Computed values

Co2PtCu (space group P4mm) / DFT-PBEsol / elastic constant C33: 263.5 GPa / elastic constant C44: 134.1 GPa / Poisson's ratio (Hill average): 0.314 / longitudinal speed of sound in a polycrystal: 5.190 km/s / transverse speed of sound in a polycrystal: 2.705 km/s / elastic Debye temperature: 394.0 K
LaTlS2 (lanthanum thallium sulfide) (space group R-3m, #166), on the lattice of LaTlSe2 / MACE-MPA-0 (machine-learned potential) / shear modulus (Hill average): 14.26 GPa / Young's modulus (Hill average): 36.08 GPa / elastic constant C11: 59.23 GPa / elastic constant C12: 15.23 GPa / elastic constant C13: 11.94 GPa / elastic constant C33: 39.07 GPa
Ag2TiCl6 (space group R-3) / PET-MAD-S 1.6+D3(BJ) (machine-learned potential) / bulk modulus: 23 GPa
Al4NPAs2 (space group P3m1), at 2 GPa / TM / volume: 18 Å³ per atom